Task: estimate the LDA result for a sheet of MoReS4 in C2/m (1 layer).
Answer: computed electronic band gap 0.0 eV

Task: estimate the MACE-MPA-0 (machine-learned potential) result for Ir1 Si2 Ta1 in Pmn2_1, No. 31.
Answer: formation energy -0.4 eV/atom